DFT results

Crystal  Case  Method  Remark  Result
a-InGaZnO$_{4}$ functionalized with OH at 6.9 groups/nm²  surface Ga atom (bonded to 5 O; 4.4 Å below the adsorbate-free surface's top heavy atom) beside intact adsorbed SiHCl3, surface coverage 0.86 nm⁻²  PBEsol ΔSCF on r2SCAN+rVV10 geometries  its lab check passed, but had no case like this; one small patch, and a learned potential made the glass; the surface is metastable, as it has a lower form; at best metastable, as a reacted form is lower; a bond of the surface opens  Ga 2p3/2 relative binding energy (substrate line set to zero) 0.12 eV
bare β-Ga2O3(010)  surface Ga atom (bonded to 3 O, and to O of the adsorbate; 0.2 Å below the adsorbate-free surface's top heavy atom) beside reacted acetylacetone (enol) (split into C5H7O2 (on Ga) and H (on O)), coverage 0.73 per nm²  r2SCAN ΔSCF on r2SCAN+rVV10 geometries  its lab check passed, but had no case like this; the surface is metastable, as it has a lower form; other products may be lower  Ga 2p3/2 relative binding energy (substrate line set to zero) -0.13 eV; Ga 2p3/2 BE shift from the substrate line (initial-state part only) -0.13 eV; final-state relaxation term in BE(Ga 2p3/2) − BE(substrate Ga 2p3/2) 0.00 eV